[DD-r²SCANH with spin-orbit coupling] cubic perovskite SrHfO3: computed band gap = 6.41 eV [experimental value: band gap 6.1 eV (cubic perovskite)]